First-principles data

With r2SCAN meta-GGA, we obtain for the (001) surface of BeSe (P42/mnm) (ending in BeSe over BeSe, from the bulk band edges) a conduction band minimum below the vacuum level of 2.69 eV.
With HSE06 hybrid DFT, we obtain for the Al_La–O_i pair in A-La2O3 (remark: shallow levels aren't counted) a lowest stable charge state of -2 e.
Calculations on Ag on Zn's site in AgZnAsO4 (I-4) with r2SCAN with HSE06 band edges (remark: further charges may be stable) yield an acceptor ionization energy (0/-1) of 1.38 eV and a (0/-1) charge transition level below the CBM of 1.42 eV.
With r2SCAN meta-GGA, we obtain for the (001) surface of Rh2MnSb (I4/mmm) (ending in half a plane of MnSb over 2 Rh) a γ_surf of 1.57 J m-2.